Simulation summary

crystal, space group, functional, remark, mixing energy relative to Mg2ScAs2 and Zn2ScAs2 in the P-3m1 structure [meV atom⁻¹]
MgZn5Sc3As6, #146, HSE06, doubtful: it includes the strain energy of another functional's geometry, -0.029
MgZnScAs2, #156, HSE06, doubtful: it includes the strain energy of another functional's geometry, -4.226